Simulation summary

| Compound | Symmetry | Method | Result |
|---|---|---|---|
| AuAgF6 | P312, no. 149 | SevenNet-0 (machine-learned potential) | ΔE_f -1.01 eV per atom |
| YTiNb2Ge2 | P4mm | DFT-PBEsol | ΔE_f -0.58 eV per atom |
| YCuSe2 | C2/m, no. 12 | DFT-PBEsol | θ_D^el 260.8 K |
| Rb6Te2SeS | P3, no. 143 | DFT-PBEsol | θ_D^el 146.6 K |